Computed values

Q: What does r2SCAN + SOC give for n-type carriers in Ba3Sc4O9 (space group R-3m)?
A: The Seebeck coefficient at 900 K (doping 1e+18 per cm³) is -779 μV/K, the Seebeck coefficient at 900 K (doping 1e+19 per cm³) is -581 μV/K, the Seebeck coefficient at 900 K (doping 1e+20 per cm³) is -382 μV/K and the Seebeck coefficient at 900 K (doping 1e+21 per cm³) is -183 μV/K.

Q: What does HSE06 + SOC give for holes in CaY2Te4 (space group P2/m)?
A: The Seebeck coefficient at 900 K (doping 1e+18 per cm³) is 518 μV/K, the Seebeck coefficient at 900 K (doping 1e+19 per cm³) is 381 μV/K, the Seebeck coefficient at 900 K (doping 1e+20 per cm³) is 204 μV/K and the Seebeck coefficient at 900 K (doping 1e+21 per cm³) is 67 μV/K.

Task: estimate the r2SCAN + SOC result for n-type carriers in AgAuAl2O4 (space group P-6m2) (remark: The undoped crystal's own electrons and holes change the coefficient by 10 μV/K or more up to 10¹⁸ per cm³ at 600 K and up to 10¹⁹ at 900 K, and the second set's often at heavier doping and lower temperature too. Those values hang on the gap, and on giving electrons and holes the same relaxation time. r2SCAN usually makes a gap too narrow. HSE06 gives these bands a gap of 1.36 eV).
Answer: Seebeck coefficient at 900 K (doping 1e+18 per cm³) -77 μV/K, Seebeck coefficient at 900 K (doping 1e+19 per cm³) -293 μV/K, Seebeck coefficient at 900 K (doping 1e+20 per cm³) -212 μV/K and Seebeck coefficient at 900 K (doping 1e+21 per cm³) -58 μV/K

Task: estimate the HSE06 + SOC result for holes in Rb2(OH)Br (space group P21/m) (remark: The holes are so heavy that they may hop rather than move in bands, which the calculation assumes).
Answer: Seebeck coefficient at 900 K (doping 1e+18 per cm³) 872 μV/K, Seebeck coefficient at 900 K (doping 1e+19 per cm³) 674 μV/K, Seebeck coefficient at 900 K (doping 1e+20 per cm³) 475 μV/K and Seebeck coefficient at 900 K (doping 1e+21 per cm³) 277 μV/K

Task: estimate the r2SCAN + SOC result for n-type carriers in Mg2Rh5BeB2 (space group P4/mbm) (remark: The undoped crystal's own electrons and holes change the coefficient by 10 μV/K or more up to 10²¹ per cm³ at 300 K, up to 10²¹ at 600 K and up to 10²¹ at 900 K, and the second set's often at heavier doping and lower temperature too. Those values, of which some even have their sign reversed, hang on the overlap, and on giving electrons and holes the same relaxation time. r2SCAN can close a real gap).
Answer: Seebeck coefficient at 900 K (doping 1e+18 per cm³) 7 μV/K, Seebeck coefficient at 900 K (doping 1e+19 per cm³) 7 μV/K, Seebeck coefficient at 900 K (doping 1e+20 per cm³) 7 μV/K and Seebeck coefficient at 900 K (doping 1e+21 per cm³) 8 μV/K

Q: What does HSE06 + SOC give for p-type carriers in ZrRu3C (space group Pm-3m)?
A: The Seebeck coefficient at 900 K (doping 1e+18 per cm³) is 1 μV/K, the Seebeck coefficient at 900 K (doping 1e+19 per cm³) is 1 μV/K, the Seebeck coefficient at 900 K (doping 1e+20 per cm³) is 1 μV/K and the Seebeck coefficient at 900 K (doping 1e+21 per cm³) is 2 μV/K.

Task: estimate the r2SCAN + SOC result for n-type carriers in Ba3PdAl10O20 (space group C2/m) (remark: The electrons are so heavy that they may hop rather than move in bands, which the calculation assumes).
Answer: Seebeck coefficient at 900 K (doping 1e+18 per cm³) -782 μV/K, Seebeck coefficient at 900 K (doping 1e+19 per cm³) -584 μV/K, Seebeck coefficient at 900 K (doping 1e+20 per cm³) -385 μV/K and Seebeck coefficient at 900 K (doping 1e+21 per cm³) -188 μV/K

Task: estimate the r2SCAN + SOC result for n-type carriers in CuAu-ordered copper indium telluride (space group P-4m2) (remark: The undoped crystal's own electrons and holes change the coefficient by 10 μV/K or more up to 10¹⁹ per cm³ at 600 K and up to 10¹⁹ at 900 K, and the second set's often at heavier doping and lower temperature too. Those values hang on the gap, and on giving electrons and holes the same relaxation time. r2SCAN usually makes a gap too narrow. HSE06 gives these bands a gap of 0.63 eV).
Answer: Seebeck coefficient at 900 K (doping 1e+18 per cm³) -125 μV/K, Seebeck coefficient at 900 K (doping 1e+19 per cm³) -179 μV/K and Seebeck coefficient at 900 K (doping 1e+20 per cm³) -136 μV/K

Q: What does r2SCAN + SOC give for p-type carriers in thallium acetylacetonate (C5H7O2Tl) (space group Iba2) (remark: The holes are so heavy that they may hop rather than move in bands, which the calculation assumes)?
A: The Seebeck coefficient at 900 K (doping 1e+18 per cm³) is 839 μV/K, the Seebeck coefficient at 900 K (doping 1e+19 per cm³) is 640 μV/K, the Seebeck coefficient at 900 K (doping 1e+20 per cm³) is 442 μV/K and the Seebeck coefficient at 900 K (doping 1e+21 per cm³) is 242 μV/K.

Q: What does r2SCAN + SOC give for n-type carriers in Ba5P2O2 (space group Ima2)?
A: The Seebeck coefficient at 900 K (doping 1e+18 per cm³) is -588 μV/K, the Seebeck coefficient at 900 K (doping 1e+19 per cm³) is -393 μV/K, the Seebeck coefficient at 900 K (doping 1e+20 per cm³) is -218 μV/K and the Seebeck coefficient at 900 K (doping 1e+21 per cm³) is -100 μV/K.

Q: What does r2SCAN + SOC give for holes in Te2O5 (space group P21)?
A: The Seebeck coefficient at 900 K (doping 1e+18 per cm³) is 791 μV/K, the Seebeck coefficient at 900 K (doping 1e+19 per cm³) is 592 μV/K, the Seebeck coefficient at 900 K (doping 1e+20 per cm³) is 394 μV/K and the Seebeck coefficient at 900 K (doping 1e+21 per cm³) is 196 μV/K.

Q: What does HSE06 + SOC give for holes in Sr2GaGeN (space group P21/m)?
A: The Seebeck coefficient at 900 K (doping 1e+18 per cm³) is 198 μV/K, the Seebeck coefficient at 900 K (doping 1e+19 per cm³) is 309 μV/K, the Seebeck coefficient at 900 K (doping 1e+20 per cm³) is 193 μV/K and the Seebeck coefficient at 900 K (doping 1e+21 per cm³) is 52 μV/K.

Task: estimate the HSE06 + SOC result for p-type carriers in β-lithium boron nitride.
Answer: Seebeck coefficient at 900 K (doping 1e+18 per cm³) 778 μV/K, Seebeck coefficient at 900 K (doping 1e+19 per cm³) 580 μV/K, Seebeck coefficient at 900 K (doping 1e+20 per cm³) 383 μV/K and Seebeck coefficient at 900 K (doping 1e+21 per cm³) 196 μV/K

Task: estimate the HSE06 + SOC result for p-type carriers in antiferroelectric sodium cyanide (space group Pmmn).
Answer: Seebeck coefficient at 900 K (doping 1e+18 per cm³) 814 μV/K, Seebeck coefficient at 900 K (doping 1e+19 per cm³) 616 μV/K, Seebeck coefficient at 900 K (doping 1e+20 per cm³) 418 μV/K and Seebeck coefficient at 900 K (doping 1e+21 per cm³) 224 μV/K

Task: estimate the HSE06 + SOC result for p-type carriers in CsMgAsO4·6H2O (space group F-43m) (remark: The holes are so heavy that they may hop rather than move in bands, which the calculation assumes).
Answer: Seebeck coefficient at 900 K (doping 1e+18 per cm³) 841 μV/K, Seebeck coefficient at 900 K (doping 1e+19 per cm³) 642 μV/K, Seebeck coefficient at 900 K (doping 1e+20 per cm³) 444 μV/K and Seebeck coefficient at 900 K (doping 1e+21 per cm³) 243 μV/K

Task: estimate the HSE06 + SOC result for p-type carriers in silver hexafluorotantalate (AgTaF6) (space group P42/mcm) (remark: The holes are so heavy that they may hop rather than move in bands, which the calculation assumes).
Answer: Seebeck coefficient at 900 K (doping 1e+18 per cm³) 850 μV/K, Seebeck coefficient at 900 K (doping 1e+19 per cm³) 651 μV/K, Seebeck coefficient at 900 K (doping 1e+20 per cm³) 452 μV/K and Seebeck coefficient at 900 K (doping 1e+21 per cm³) 253 μV/K

Task: estimate the r2SCAN + SOC result for p-type carriers in chalcopyrite zinc tin nitride (remark: The undoped crystal's own electrons and holes change the coefficient by 10 μV/K or more up to 10¹⁹ per cm³ at 600 K and up to 10²⁰ at 900 K, and the second set's often at heavier doping and lower temperature too. Those values, of which some even have their sign reversed, hang on the gap, and on giving electrons and holes the same relaxation time. r2SCAN usually makes a gap too narrow. HSE06 gives these bands a gap of 1.18 eV).
Answer: Seebeck coefficient at 900 K (doping 1e+18 per cm³) -126 μV/K, Seebeck coefficient at 900 K (doping 1e+19 per cm³) 150 μV/K, Seebeck coefficient at 900 K (doping 1e+20 per cm³) 368 μV/K and Seebeck coefficient at 900 K (doping 1e+21 per cm³) 190 μV/K

Q: What does HSE06 + SOC give for electrons in Bi4Ge3O12 (space group I-43d)?
A: The Seebeck coefficient at 900 K (doping 1e+18 per cm³) is -759 μV/K, the Seebeck coefficient at 900 K (doping 1e+19 per cm³) is -561 μV/K, the Seebeck coefficient at 900 K (doping 1e+20 per cm³) is -362 μV/K and the Seebeck coefficient at 900 K (doping 1e+21 per cm³) is -164 μV/K.

Q: What does HSE06 + SOC give for p-type carriers in antiperovskite Ni3InN?
A: The Seebeck coefficient at 900 K (doping 1e+18 per cm³) is 20 μV/K, the Seebeck coefficient at 900 K (doping 1e+19 per cm³) is 20 μV/K, the Seebeck coefficient at 900 K (doping 1e+20 per cm³) is 20 μV/K and the Seebeck coefficient at 900 K (doping 1e+21 per cm³) is 21 μV/K.

Task: estimate the HSE06 + SOC result for n-type carriers in coesite (silica).
Answer: Seebeck coefficient at 900 K (doping 1e+18 per cm³) -540 μV/K, Seebeck coefficient at 900 K (doping 1e+19 per cm³) -343 μV/K and Seebeck coefficient at 900 K (doping 1e+20 per cm³) -160 μV/K

Task: estimate the HSE06 + SOC result for electrons in ZnO (space group P63mc).
Answer: Seebeck coefficient at 900 K (doping 1e+18 per cm³) -461 μV/K, Seebeck coefficient at 900 K (doping 1e+19 per cm³) -268 μV/K and Seebeck coefficient at 900 K (doping 1e+20 per cm³) -103 μV/K

Q: What does HSE06 + SOC give for n-type carriers in Cu2CdSiTeSe3 (space group Cm)?
A: The Seebeck coefficient at 900 K (doping 1e+18 per cm³) is -414 μV/K, the Seebeck coefficient at 900 K (doping 1e+19 per cm³) is -231 μV/K and the Seebeck coefficient at 900 K (doping 1e+20 per cm³) is -117 μV/K.

Q: What does r2SCAN + SOC give for holes in BaZrSi3O9 (space group P-6c2)?
A: The Seebeck coefficient at 900 K (doping 1e+18 per cm³) is 797 μV/K, the Seebeck coefficient at 900 K (doping 1e+19 per cm³) is 598 μV/K, the Seebeck coefficient at 900 K (doping 1e+20 per cm³) is 400 μV/K and the Seebeck coefficient at 900 K (doping 1e+21 per cm³) is 201 μV/K.

Q: What does HSE06 + SOC give for n-type carriers in Li3BP2O8 (space group P-1)?
A: The Seebeck coefficient at 900 K (doping 1e+18 per cm³) is -574 μV/K, the Seebeck coefficient at 900 K (doping 1e+19 per cm³) is -377 μV/K and the Seebeck coefficient at 900 K (doping 1e+20 per cm³) is -189 μV/K.